Calculated properties

Formula  Space group  System  Theory  Remark  Enthalpy of formation [eV/atom]  measured
CdI2-type tin(IV) selenide  -  two-dimensional crystal, 1 layer  LDA  -  -0.26  -
TiGe3S4Se4  -  two-dimensional crystal  PET-OMAD-S (machine-learned potential)  -  -0.43  -
Sc2Ge2Te5  P-3m1, #164  -  revTPSS  doubtful: it includes the strain energy of another functional's geometry  -0.73  -
ordered PbGe0.5Si4.5C6  P3m1, #156  -  PET-MAD-S 1.6 (machine-learned potential)  -  0.16  -
ordered Ca0.25Sr0.75  Pm-3m, #221  -  SevenNet-l3i5 (machine-learned potential)  -  0.01  -
SnPt2SSe5  Cm, #8  two-dimensional crystal, 1 layer  PBE+D3(BJ)  -  -0.27  -
ordered Ba0.5Sr0.5TiO3  R3m, #160  -  PBE  -  -3.14  -
YAlO3 (yttrium orthoaluminate)  R32, #155  -  LDA  -  -3.66  YAlO3 (perovskite, Pnma): formation enthalpy = -1813.4 kJ/mol, or -3.7589 eV/atom (298 K)
Ti2ZrTaGe4Si4  C222, #21  -  PBEsol  -  -0.55  -
ordered NbWS3Te0.5Se0.5  Pm, #6  -  SCAN  doubtful: it includes the strain energy of another functional's geometry  -0.88  -
ordered NaBiS1.5Te0.5  Cm, #8  -  PBE  -  -0.68  -
BaAg2S2  P-3m1, #164  -  r²SCAN  doubtful: it includes the strain energy of another functional's geometry  -1.03  -